DFT results

HSE06 hybrid DFT run on barium fluoride (BaF2) [P63/mmc] (remark: doubtful: it includes the strain energy of another functional's geometry) finished: energy relative to the fluorite phase = 136.4 meV atom⁻¹
GGA-PBEsol run on calcium fluoride (CaF2) [Pnnm] finished: energy relative to the fluorite phase = 63.69 meV atom⁻¹
HSE06 hybrid DFT run on PbF2 [P42/mnm] (remark: doubtful: it includes the strain energy of another functional's geometry) finished: energy relative to the fluorite phase = 56.47 meV atom⁻¹
GGA-PBEsol run on cubic SrF2 [Fm-3m], started as Pnma (remark: doubtful: a label or description may not fit the structure that was computed) finished: energy relative to the fluorite phase = -0.04 meV atom⁻¹